Calculated properties

γ-copper(I) iodide (F-43m, No. 216) by DFT-PBEsol (remark: doubtful) → static dielectric constant ε0 7.8 [experimental value: static permittivity 6.5]
Ge1 O8 Si1 Th2 (I-4m2, No. 119) by r2SCAN+D3(BJ) → static dielectric constant ε0 13.1
hexagonal lanthanum chloride (P63/m, No. 176) by DFT-PBEsol → static dielectric constant ε0 9.2 [experimental value: static permittivity 9.56 (hexagonal, single crystal, along c, 82 K, IR reststrahlen reflection fit)]
S2 Se2 Te1 Zn5 (Imm2, No. 44) by DFT-PBEsol (remark: doubtful) → static dielectric constant ε0 10.3
Al1 B1 N2 (Cm, No. 8) by DFT-PBEsol → static dielectric constant ε0 9.4
RbO (Immm) by DFT-PBEsol → static dielectric constant ε0 6.1
H4 Li3 Na1 (Pm-3m, No. 221) by r2SCAN+D3(BJ)-ATM → static dielectric constant ε0 19.9
Rb2TeCl6 (Fm-3m) by DFT-r2SCAN → static dielectric constant ε0 8.3
Cd1 Mg1 O3 Zn1 (P-3m1, No. 164) by DFT-PBE (remark: doubtful) → static dielectric constant ε0 20.9
rocksalt gallium nitride (Fm-3m, No. 225) by DFT-PBEsol (remark: doubtful) → static dielectric constant ε0 53.3 [experimental value: GaN (wurtzite, P63mc): static permittivity 8.9 (298 K)]
As2 B3 Ga3 N4 (Cm, No. 8) by DFT-PBEsol → static dielectric constant ε0 17.8
Br2 Cl4 Li1 Na5 (C2, No. 5) by DFT-PBEsol → static dielectric constant ε0 11.6